Simulation summary

compound, space group, system, theory, remark, magnetization M [μB/atom]
spinel GeNi2O4, -, uniaxially strained by -1.5% along [110], LDA+SOC, -, 0.57
Al6Co6Ti, Immm, "(001) biaxial strain, ε = -2%", PBEsol, -, 0.17
Al3Pu, Pm-3m, "(001) biaxial strain, ε = +4.5%", HSE03, -, 0.00
FeMn2Pd6, Fmmm, -, WC, not the ground state, 1.37
IrCoGa2, P4/mmm, -, r2SCAN, -, 0.15
CrPPd, P-62m, ↑↑↓ spin order, rVV10, -, 0.34
Cs2FeF5, P4/mmm, -, B1WC, -, 0.00
Co4PtPd2Ni3, P4mm, at 10 GPa, r2SCAN, -, 1.07
CaCrF4O, Fdd2, -, r2SCAN, -, 0.29
Al3CrNi2O8, R-3m, -, HSE06, -, 0.50
Sc3Rh4CoC2, P4/mbm, -, PBE, -, 0.00
CrVO4-type PVO4, Cmcm, spins 90° spiral, HSE06, -, 0.00